Computed values

compound; theory; remark; result; expt.
Au (111)/ZrSi (210) (FeB structure) stack; r2SCAN+rVV10; this method failed its lab check; "W_sep 2.55 J m-2; work of adhesion (capped at twice the metal surface energy) 2.45 J m-2; equilibrium wetting angle θ_eq 0 deg"; -
Pca21 ZrO2(110) on Ia-3 Y2O3(110); r2SCAN+rVV10; -; "W_sep 3.02 J m-2; shortest interatomic distance across the interface 2.08 Å; interface dipole barrier 1.38 eV"; -
film of cubic NbN (100) on tetragonal TeO2 (101); r2SCAN+rVV10; this method failed a lab check: work of separation; W_sep 1.47 J m-2; -
P-1 Mg2V2O7(001) on P63/mmc MoS2(0001); r2SCAN+rVV10; -; "W_sep 0.27 J m-2; shortest interatomic distance across the interface 2.83 Å; interface dipole barrier 0.02 eV"; -
film of cubic K (110) on tetragonal Nb21S8 (110); r2SCAN+rVV10; -; "W_sep 0.79 J m-2; shortest interatomic distance across the interface 3.01 Å; interfacial contact potential -1.31 eV"; -
F-43m ZnSe(110) on I-42d CuInS2(110); r2SCAN+rVV10; -; "W_sep 1.19 J m-2; shortest interatomic distance across the interface 2.30 Å; interface dipole potential step -0.04 eV"; -
film of orthorhombic ScGe (001) on trigonal Pr2O2Se (0001); r2SCAN+rVV10; this method failed a lab check: work of separation; W_sep 1.38 J m-2; -
film of hexagonal SrPd5 (10-10) on tetragonal InGaP2 (001) [zincblende (100)]; r2SCAN+rVV10; this method failed a lab check: work of separation; W_sep 2.82 J m-2; -
film of monoclinic ZrO2 (11-1) on monoclinic GdTaO4 (11-1); r2SCAN+rVV10; -; "W_sep 2.27 J m-2; shortest interatomic distance across the interface 1.91 Å; interface dipole barrier 0.04 eV"; -
NiAl(110) on PtCoO2(11−20) (delafossite structure); r2SCAN+rVV10; this method failed its lab check; "W_sep 2.79 J m-2; work of adhesion (capped at twice the metal surface energy) 2.79 J m-2; equilibrium wetting angle θ_eq 67 deg"; -
film of cubic K2SnCl6 (110) on cubic LiZnP (110); r2SCAN+rVV10; -; "W_sep 0.55 J m-2; shortest interatomic distance across the interface 2.19 Å; interface dipole barrier 0.24 eV"; -
film of tetragonal PbTiO3 (100) on hexagonal MoSe2 (0001); r2SCAN+rVV10; -; "W_sep 0.51 J m-2; shortest interatomic distance across the interface 2.95 Å; interface dipole barrier 0.18 eV"; -
film of triclinic HfZrO4 (110) [baddeleyite (110)] on tetragonal Sr4P2O (101); r2SCAN+rVV10; -; "W_sep 1.49 J m-2; shortest interatomic distance across the interface 1.98 Å; interface dipole barrier 1.64 eV"; -
Cu (111)/C-terminated WC (0001) (tungsten carbide structure) stack; r2SCAN+rVV10; -; "W_sep 4.48 J m-2; work of adhesion (capped at twice the metal surface energy) 3.71 J m-2; equilibrium wetting angle θ_eq 0 deg; separation between the metal and substrate slabs 1.50 Å"; Cu on WC: work of adhesion 2.5 J/m² (1373 K, liquid metal, nonreactive, contact angle)
film of rhombohedral Ni3Se2 (10-11) on cubic Rh2P (100); r2SCAN+rVV10; -; "W_sep 2.70 J m-2; shortest interatomic distance across the interface 2.39 Å; interfacial contact potential 0.01 eV"; -
Cd (0001)/Ni2Si (100) (Co2Si structure) stack; r2SCAN+rVV10; -; "W_sep 2.03 J m-2; work of adhesion (capped at twice the metal surface energy) 0.92 J m-2; equilibrium wetting angle θ_eq 0 deg; separation between the metal and substrate slabs 1.80 Å"; -
film of cubic LaMg3 (110) on cubic Lu2O3 (110); r2SCAN+rVV10; this method failed a lab check: work of separation; W_sep 1.43 J m-2; -
P4/mmm MnPd(001) on Fm-3m Cu(100); r2SCAN+rVV10; -; "W_sep 3.07 J m-2; shortest interatomic distance across the interface 2.40 Å; interfacial contact potential 0.03 eV"; -
BL NaW2O2Br6; r2SCAN+rVV10; -; "work of separation W_sep 0.242 J m-2; tangential stiffness 18.3 GPa/nm; interlayer gap between outermost atomic planes 2.352 Å"; -
film of hexagonal NiSb (0001) on cubic TmN (100); r2SCAN+rVV10; this method failed a lab check: work of separation; W_sep 2.25 J m-2; -
film of tetragonal MgSiAs2 (001) on cubic CuBr (100), lattice match 2; r2SCAN+rVV10; -; "W_sep 1.33 J m-2; shortest interatomic distance across the interface 2.28 Å; interface dipole potential step -1.06 eV"; -
film of hexagonal Ta3AlC2 (0001) on cubic MnS (100); r2SCAN+rVV10; this method failed a lab check: work of separation; W_sep 2.40 J m-2; -
film of cubic RbMnF3 (100) on trigonal Te (10-10); r2SCAN+rVV10; -; "W_sep 0.35 J m-2; shortest interatomic distance across the interface 2.87 Å; interface dipole barrier 0.15 eV"; -
film of orthorhombic YF3 (010) on tetragonal Ca4Sb2O (001); r2SCAN+rVV10; -; "W_sep 0.48 J m-2; shortest interatomic distance across the interface 2.27 Å; interface dipole barrier -0.07 eV"; -